First-principles data

IrCoNi2Si4 (Pm) by MACE-MPA-0 (machine-learned potential) => V/N 12.7 Å^3/atom
Sn3Se4S2 (P-1, no. 2) by r2SCAN+D3(BJ) => V/N 25.2 Å^3/atom
FeSi-type PtAl by r2SCAN => V/N 14.5 Å^3/atom
Ba2PtH6 (Cmce, no. 64) by AM05 => V/N 14.1 Å^3/atom